Calculated properties

Compound & Case & Theory & Remark & Result \\
\hline
aqueous Ga(OH)$_{2}$(H$_{2}$O)-PH$_{2}$ + HF reaction (Ga–P cleavage, GaP cluster model) & 3 additional explicit water molecules, 1 M etchant, direct pathway without adduct formation & DLPNO-CCSD(T)/CBS//B3LYP-D4 plus ωB97M-V/SMD solvation & this method missed its lab check; the change with temperature is unreliable; the metal has fewer neighbors than in many solids, so may react far more easily than its film; the metal may hold too few waters; ωB97M-V's barriers on metals are below measured ones & log10(k$_{Eyring}$/s⁻¹) per bond at 80 °C with 1 mol/L etchant 1.8 \\
aqueous OH⁻ attack on the Si-H bond of SiH(SiH$_{3}$)$_{2}$-H, a cluster model of silicon, in the presence of N(CH$_{3}$)$_{4}$⁺ & reactants plus 3 explicit H2O, preformed etchant complex conc. 1 M, associative mechanism & ωB97M-V/C-PCM//B3LYP-D4 & this method missed its lab check; rough, as its top isn't a saddle & log10 of the per-bond transition state theory rate in s⁻¹ at 25 °C with 1 M preformed etchant complex 1.6 \\
the aqueous oxidation of the Si-Si bond of Si(NH2)3-SiH3 (a cluster model of silicon-rich nitride) by peracetic acid & 3 further explicit waters, etchant at 1 mol/L, multistep oxidation & PBE0-D3(BJ)/SMD//B3LYP-D4 & this method missed its lab check; the change with temperature is unreliable & log10(k$_{Eyring}$/s⁻¹) per bond at 80 °C with 1 mol/L etchant 6.2 \\
aqueous Si–Si hydrolysis of the silicon model cluster SiH$_{2}$(SiH$_{3}$)–SiH$_{3}$ & neat H₂O, direct path not via an adduct, 2 added explicit H₂O & LC-ωPBE-D3(BJ)/SMD//B3LYP-D4 & this method missed its lab check; the change with temperature is unreliable & per-bond log10 TST rate (rate in s⁻¹) in water alone at T = 80 °C -12.7; per-bond log10 TST rate (rate in s⁻¹) in water alone at T = 160 °C -9.5 \\